First-principles data

When a (001) film of TeO2 (about 9 Å thick, with Se for the outermost Te) is calculated with HSE06@PBE, the calculated Eg (direct) is 4.019 eV.
When the neutral In vacancy (V_In) in InGaAl2N4 (Pm) (32-atom cell, from the pure elements) is calculated with GGA-PBE (remark: doubtful: it includes the strain energy of another functional's geometry), the E_form is 5.3 eV.